crystal & space group & method & result \\
\hline
CaAu2SiTe4 & #23 & r2SCAN+rVV10 & electrons per atom (filled shells, Au 5d) 9.8; band centre from the valence band top (filled shells, Au 5d) -3.37 eV; electrons per atom (filled shells, Si 3p) 2.5; electrons per atom (filled shells, Te 5s) 1.8; band centre from the valence band top (filled shells, Te 5s) -11.21 eV; electrons per atom (filled shells, Te 5p) 4.5 \\
Sc3CuGa5 & #189 & DFT (r2SCAN) & electrons per atom (filled shells, Ga 4p) 2.5; band centre from the Fermi level (filled shells, Ga 4p) -3.44 eV \\
Na2InAsTe4 & P2/m & r2SCAN+rVV10 & electrons per atom (filled shells, In 5s) 1.1; band centre from the valence band top (filled shells, In 5s) -5.69 eV; electrons per atom (filled shells, In 5p) 1.8; band centre from the valence band top (filled shells, In 5p) -4.73 eV; electrons per atom (filled shells, As 4s) 2.0; band centre from the valence band top (filled shells, As 4s) -10.08 eV \\
BiMn3O8 & P4332 & r2SCAN+U & electrons per atom (filled shells, O 2p) 4.9; band centre from the valence band top (filled shells, O 2p) -2.77 eV \\
Ag2F5 & #12 & DFT (r2SCAN) & electrons per atom (filled shells, Ag 4d) 9.1; band centre from the valence band top (filled shells, Ag 4d) -3.04 eV; electrons per atom (filled shells, F 2p) 5.6; band centre from the valence band top (filled shells, F 2p) -3.16 eV \\
Ba2Au6GeSi & #12 & DFT (r2SCAN) & electrons per atom (filled shells, Ge 4p) 3.4; band centre from the Fermi level (filled shells, Ge 4p) -3.71 eV; electrons per atom (filled shells, Si 3p) 3.3; band centre from the Fermi level (filled shells, Si 3p) -4.42 eV \\
In2Ga5Sn2 & #12 & DFT (r2SCAN) & electrons per atom (filled shells, In 5s) 1.3; band centre from the Fermi level (filled shells, In 5s) -4.45 eV; electrons per atom (filled shells, In 5p) 1.6; band centre from the Fermi level (filled shells, In 5p) -4.16 eV; electrons per atom (filled shells, Ga 4s) 1.2; band centre from the Fermi level (filled shells, Ga 4s) -5.77 eV \\
Cs3NiCl5 & #2 & r2SCAN+U+rVV10 & electrons per atom (filled shells, Cs 5p) 6.0; band centre from the valence band top (filled shells, Cs 5p) -6.24 eV; electrons per atom (filled shells, Ni 3d) 8.2; band centre from the valence band top (filled shells, Ni 3d) -3.39 eV; electrons per atom (filled shells, Cl 3p) 5.7; band centre from the valence band top (filled shells, Cl 3p) -1.29 eV \\
Ba3AgPuS6 & #167 & r2SCAN+rVV10 & electrons per atom (filled shells, Ag 4d) 9.9; band centre from the valence band top (filled shells, Ag 4d) -2.74 eV; electrons per atom (filled shells, Ba 5p) 6.0; band centre from the valence band top (filled shells, Ba 5p) -12.15 eV; electrons per atom (filled shells, Pu 6d) 2.9; electrons per atom (filled shells, Pu 5f) 5.0 \\
barium hexafluoroarsenate (Ba(AsF6)2) & #1 & r2SCAN+rVV10 & electrons per atom (filled shells, Ba 5p) 6.0; band centre from the valence band top (filled shells, Ba 5p) -8.49 eV; electrons per atom (filled shells, As 4s) 0.6; band centre from the valence band top (filled shells, As 4s) -8.22 eV; electrons per atom (filled shells, As 4p) 0.9; band centre from the valence band top (filled shells, As 4p) -4.46 eV \\
La2MnN4 & #62 & DFT (r2SCAN) & electrons per atom (filled shells, N 2p) 3.9; band centre from the Fermi level (filled shells, N 2p) -3.48 eV \\
SbTeAt & #12 & r2SCAN+rVV10 & electrons per atom (filled shells, Te 5p) 4.1; band centre from the valence band top (filled shells, Te 5p) -2.38 eV; electrons per atom (filled shells, At 6p) 5.2; band centre from the valence band top (filled shells, At 6p) -1.72 eV \\
C10H10Cl2Cr2N2O6 & #14 & r2SCAN+rVV10 & electrons per atom (filled shells, C 2p) 2.8; band centre from the valence band top (filled shells, C 2p) -4.68 eV; electrons per atom (filled shells, O 2p) 4.6; band centre from the valence band top (filled shells, O 2p) -1.84 eV; electrons per atom (filled shells, Cl 3p) 5.4; band centre from the valence band top (filled shells, Cl 3p) -1.72 eV \\
BaSrAgGe3 & #69 & DFT (r2SCAN) & electrons per atom (filled shells, Ba 5p) 6.0; band centre from the Fermi level (filled shells, Ba 5p) -13.97 eV; electrons per atom (filled shells, Ag 4d) 9.8; band centre from the Fermi level (filled shells, Ag 4d) -5.48 eV; electrons per atom (filled shells, Ge 4s) 1.5; band centre from the Fermi level (filled shells, Ge 4s) -8.83 eV \\
ScSnH & #187 & DFT (r2SCAN) & electrons per atom (filled shells, Sc 3d) 1.9; band centre from the Fermi level (filled shells, Sc 3d) -2.61 eV; electrons per atom (filled shells, Sn 5s) 1.5; band centre from the Fermi level (filled shells, Sn 5s) -7.23 eV; electrons per atom (filled shells, Sn 5p) 2.8; band centre from the Fermi level (filled shells, Sn 5p) -2.64 eV \\
Ni14RhGe & #38 & DFT (r2SCAN) & electrons per atom (filled shells, Ge 4p) 3.1; band centre from the Fermi level (filled shells, Ge 4p) -5.09 eV \\
FeNi12In3 & P4/mmm & DFT (r2SCAN) & electrons per atom (filled shells, Ni 3d) 8.9; band centre from the Fermi level (filled shells, Ni 3d) -1.92 eV; electrons per atom (filled shells, Fe 3d) 6.6; band centre from the Fermi level (filled shells, Fe 3d) -3.61 eV; electrons per atom (filled shells, In 5s) 1.3; band centre from the Fermi level (filled shells, In 5s) -6.73 eV \\
RuRh5Ga6 & #71 & DFT (r2SCAN) & electrons per atom (filled shells, Ga 4p) 2.0; band centre from the Fermi level (filled shells, Ga 4p) -4.78 eV \\
Hf3MoC4 & #166 & DFT (r2SCAN) & electrons per atom (filled shells, Hf 5d) 2.8; electrons per atom (filled shells, Mo 4d) 4.8; electrons per atom (filled shells, C 2p) 3.3; band centre from the Fermi level (filled shells, C 2p) -3.68 eV \\
ScZrPd4Ga2 & #187 & DFT (r2SCAN) & electrons per atom (filled shells, Ga 4s) 1.2; band centre from the Fermi level (filled shells, Ga 4s) -6.80 eV; electrons per atom (filled shells, Ga 4p) 2.3; band centre from the Fermi level (filled shells, Ga 4p) -3.05 eV \\
Ba5LaS6 & #12 & r2SCAN+rVV10 & electrons per atom (filled shells, Ba 5p) 6.0; band centre from the Fermi level (filled shells, Ba 5p) -14.25 eV; electrons per atom (filled shells, La 5d) 1.9; electrons per atom (filled shells, La 4f) 0.2; band centre from the Fermi level (filled shells, La 4f) -3.44 eV; electrons per atom (filled shells, S 3p) 5.3 \\
Rb2Ca(CO3)2 & R-3m & DFT (r2SCAN) & electrons per atom (filled shells, Rb 4p) 6.0; band centre from the valence band top (filled shells, Rb 4p) -9.40 eV; electrons per atom (filled shells, C 2p) 1.4; band centre from the valence band top (filled shells, C 2p) -5.92 eV; electrons per atom (filled shells, O 2p) 4.9; band centre from the valence band top (filled shells, O 2p) -3.08 eV \\
Ca2Ni15Al2 & #166 & DFT (r2SCAN) & electrons per atom (filled shells, Ni 3d) 8.9; band centre from the Fermi level (filled shells, Ni 3d) -2.01 eV; electrons per atom (filled shells, Al 3p) 2.5; band centre from the Fermi level (filled shells, Al 3p) -4.50 eV \\
MgNi5Ga2 & #139 & DFT (r2SCAN) & electrons per atom (filled shells, Ni 3d) 9.0; band centre from the Fermi level (filled shells, Ni 3d) -1.89 eV; electrons per atom (filled shells, Ga 4s) 1.2; band centre from the Fermi level (filled shells, Ga 4s) -7.66 eV; electrons per atom (filled shells, Ga 4p) 2.6; band centre from the Fermi level (filled shells, Ga 4p) -4.45 eV \\
CrZr3Te8 & #166 & r2SCAN+rVV10 & electrons per atom (filled shells, Cr 3d) 4.9; band centre from the Fermi level (filled shells, Cr 3d) -1.93 eV; electrons per atom (filled shells, Zr 4d) 2.9; electrons per atom (filled shells, Te 5s) 1.8; band centre from the Fermi level (filled shells, Te 5s) -10.73 eV; electrons per atom (filled shells, Te 5p) 4.4 \\
CaAu2GaSn & #129 & DFT (r2SCAN) & electrons per atom (filled shells, Sn 5s) 1.6; band centre from the Fermi level (filled shells, Sn 5s) -7.36 eV; electrons per atom (filled shells, Sn 5p) 2.9; band centre from the Fermi level (filled shells, Sn 5p) -3.46 eV \\
Pd3Ag2Sn & #65 & DFT (r2SCAN) & electrons per atom (filled shells, Sn 5p) 2.6; band centre from the Fermi level (filled shells, Sn 5p) -4.18 eV \\
Sc3Cu2Zn7 & #166 & DFT (r2SCAN) & electrons per atom (filled shells, Sc 3d) 2.1; band centre from the Fermi level (filled shells, Sc 3d) -1.56 eV; electrons per atom (filled shells, Cu 3d) 9.8; band centre from the Fermi level (filled shells, Cu 3d) -3.20 eV; electrons per atom (filled shells, Zn 3d) 10; band centre from the Fermi level (filled shells, Zn 3d) -7.51 eV \\
Ir4InSn6 & #121 & DFT (r2SCAN) & electrons per atom (filled shells, Ir 5d) 8.2; band centre from the Fermi level (filled shells, Ir 5d) -3.37 eV; electrons per atom (filled shells, In 5s) 1.3; band centre from the Fermi level (filled shells, In 5s) -5.14 eV; electrons per atom (filled shells, In 5p) 1.8; band centre from the Fermi level (filled shells, In 5p) -4.35 eV \\
C21H15BrO & #9 & r2SCAN+rVV10 & electrons per atom (filled shells, Br 4p) 5.0; band centre from the valence band top (filled shells, Br 4p) -2.46 eV \\
Mn2VGe & Fm-3m & DFT (r2SCAN) & electrons per atom (filled shells, Mn 3d) 5.7; band centre from the Fermi level (filled shells, Mn 3d) -3.14 eV; electrons per atom (filled shells, V 3d) 4.0; band centre from the Fermi level (filled shells, V 3d) -2.35 eV; electrons per atom (filled shells, Ge 4s) 1.5; band centre from the Fermi level (filled shells, Ge 4s) -10.20 eV \\
Ba5WN5 & #12 & r2SCAN+rVV10 & electrons per atom (filled shells, Ba 5p) 6.0; band centre from the valence band top (filled shells, Ba 5p) -13.33 eV; electrons per atom (filled shells, W 5d) 3.6; band centre from the valence band top (filled shells, W 5d) -4.36 eV; electrons per atom (filled shells, N 2p) 4.4; band centre from the valence band top (filled shells, N 2p) -2.64 eV \\